TiRhCoGa (space group I-4m2, No. 119) was studied in HISS, where its net magnetization equals 0.00 μ_B/atom. Within ωB97X, SrV2MoO8 (space group C2/m) (-2.25% biaxial strain in the (010) plane) is found to have a net magnetization of 0.17 μ_B/atom. Within EV93, FeRh2Ge (space group Fm-3m, No. 225) is found to have a net magnetization of 0.90 μ_B/atom. When FeRh2Ge (phase not stated) is measured, the saturation moment per atom is 0.547 μB (77 K, in 3 kOe). Mn2Ag2AsS6 (space group C2, No. 5) was studied in HSE06 (remark: doubtful: the cells may differ in a second way, such as a distortion that only some of them made, so their differences needn't come from the stated change), where its net magnetization equals 0.64 μ_B/atom. Within PBEsol, Rb2MnCl6 (space group Fm-3m, No. 225) (tetrahedral spin order) is found to have a net magnetization of 0.00 μ_B/atom. Within PBEsol, NaNdO2 (space group R-3m, No. 166) (P = 3 GPa) is found to have a net magnetization of 0.75 μ_B/atom. Within optB86b-vdW+U, CrH3 (space group Pm-3m, No. 221) is found to have a net magnetization of 0.73 μ_B/atom. Within LDA, Fe2NiB (space group Pnma, No. 62) (+1.5% shear deformation between [001] and [100]) is found to have a net magnetization of 1.06 μ_B/atom. Within BEEF-vdW, FeAu2In (space group Pmmm, No. 47) (+1.5% [100] uniaxial strain) is found to have a net magnetization of 0.00 μ_B/atom. Within HSE06+D3(BJ), ordered MoVS0.5Te3.5 (space group P3m1, No. 156) (+1% [0001] uniaxial strain) is found to have a net magnetization of 0.18 μ_B/atom. Within r²SCAN, Cs2LiFeCl6 (space group Fm-3m) (remark: not the ground state) is found to have a net magnetization of 0.50 μ_B/atom. Within CAM-B3LYP, Cd2Mn2SSe3 (space group P1) (-1.2% uniaxial strain along [001]) is found to have a net magnetization of 0.00 μ_B/atom.